PBEsol run on HfZrC (P3m1) finished: V/N = 16 Å^3/atom
PBEsol run on ordered Cu2ZnSn0.5Ge0.5Se4 (No. 5) finished: average distance from Sn to its 4 nearest neighbors = 2.573 angstrom, average distance from Ge to its 4 nearest neighbors = 2.442 angstrom
WC run on ZnCaSbH (No. 156) finished: computed largest energy gap near the Fermi level = 0.945 eV, computed energy separation between the highest filled and lowest empty states = 0.945 eV
PBEsol run on GaCu4Pd7 (No. 164), (10-10)-oriented surface, t_film = 7.3 Å finished: computed bandgap = 0.0 eV
PBEsol+D3(BJ) run on SnTeS4 (No. 10), sheet, thickness of 4 layers finished: ionization potential = 5.9 eV
r2SCAN run on AgBr3 (No. 166), (11-20)-oriented surface, t_film = 4.2 Å finished: electron affinity χ = 5.2 eV
HSEsol run on IrTiSc, (001) film, film thickness ~8 Å, plane indexed on the ordered lattice, Y replacing the outermost Sc atoms finished: electronic DOS in a window of about ±0.2 eV centered on the Fermi energy = 0.519 states/eV per atom, spin polarization around the Fermi energy = 2.97 %, largest on-site spin moment = 0.581 Bohr magnetons
r2SCAN run on Co4FeGe (No. 12), (100)-oriented surface, t_film = 14.9 Å finished: electronic DOS in a window of about ±0.2 eV centered on the Fermi energy = 0.840 states/eV per atom, spin polarization around the Fermi energy = -62.45 %, largest on-site spin moment = 2.728 Bohr magnetons
PBEsol run on Ag4SiSe4 (Cm), Pb substituting for Ag (site 2 of 3), 1 in 16 finished: computed largest energy gap near the Fermi level = 0.381 eV, computed energy separation between the highest filled and lowest empty states = 0.000 eV
HSEsol run on Au6AgIn2, (100) film, about 9 Å thick finished: computed bandgap = 0.0 eV
MS-PBEl run on TiGeO4 (Cmmm), neutral Ti-on-Ge antisite, 24-atom cell, from the pure elements (remark: doubtful: it includes the strain energy of another functional's geometry) finished: defect formation energy = -4.0 eV
PBEsol+DMFT run on SnNi5Se2 (No. 139) finished: largest paramagnetic-state d-shell local moment at long times = 0.099 Bohr magnetons, largest instantaneous d-electron local moment = 1.019 Bohr magnetons, mass enhancement m*/m = 1.420
r2SCAN run on ordered La2AsTe0.5S0.5 (No. 74), (110)-oriented surface, t_film = 15.3 Å finished: electronic DOS in a window of about ±0.2 eV centered on the Fermi energy = 0.458 states/eV per atom
PBEsol run on ordered CsRbTe0.75Se0.25 (No. 107) finished: V/N = 51 Å^3/atom
PBEsol run on WTa (No. 227), (311)-oriented surface, t_film = 5.8 Å finished: surface energy = 3.7 J/m^2
r2SCAN run on Ga3Y (No. 166), germanium substituting for gallium (12-fold site), substituted fraction x = 1/36 finished: electronic DOS in a window of about ±0.4 eV centered on the Fermi energy = 0.289 states/eV per atom